Crystal	Space group	Theory	Theoretical band gap [eV]
Ag2BaGeSe2S2	C2, #5	DFT-HSE06	1.3
C12H18Mn3N4O18	P-1	r²SCAN+U+rVV10	1.4
C7H5CaNO5	P21/c	DFT-HSE06	5.1
teepleite (Na2BO4H4Cl)	-	DFT-HSE06	6.7